1. bulk GaF3 (space group R-3c), etch reaction GaF3(s) + NH3(g) → GaF2(NH2)(g) + HF(g): RPBE//r2SCAN+rVV10 (remark: only r2SCAN+rVV10 has a lab check's verdict) overall reaction energy, normalized per atom removed 1.42 eV
2. (001)-oriented SnF₄ surface, reaction Sn* + 4 F* + en(g) → Sn vacancy + SnF4(en)(g) (en = ethylenediamine) at a top Sn atom (originally bonded to 6 F), 1.65 nm² cell: RPBE//r2SCAN+rVV10 (remark: not checked against measurements) overall reaction energy, normalized per atom removed -0.10 eV
3. fluorinated monoclinic ZrO2(-111), with 18.0 F per nm², reaction Zr* + 4 F* + H2(g) → Zr vacancy + ZrHF3(g) + HF(g) at a top Zr atom (originally bonded to 6 F; already out on the surface, 6.4 Å from its lattice site), in a rebuilt form of the surface, 1.33 nm² cell: RPBE//r2SCAN+rVV10 (remark: r2SCAN+rVV10 missed its lab check on which materials etch; the surface has many rebuilt forms, and lower ones may exist; the surface is metastable, as it has a lower form) overall reaction energy, normalized per atom removed 3.01 eV
4. β-ZrF4(-111), reaction Zr* + 4 F* + 3 Si(CH3)3(OCH3)(g) → Zr vacancy + ZrF(OCH3)3(g) + 3 SiF(CH3)3(g) at a top Zr atom (originally bonded to 6 F), 1.80 nm² cell: rev-vdW-DF2//r2SCAN+rVV10 (remark: r2SCAN+rVV10 missed its lab check on which materials etch) overall reaction energy, normalized per atom removed 1.78 eV